First-principles data

r2SCAN with independent particles and HSE06's gap, where absorption reaches 1 per μm run on triclinic Bi14MoO24 [P1], gap: HSE06, wavelength: 589, thickness: 500 (remark: by direct transitions alone, 0.16 eV above the indirect gap) finished: photon energy at which the absorption coefficient reaches 1 μm⁻¹ = 4.04 eV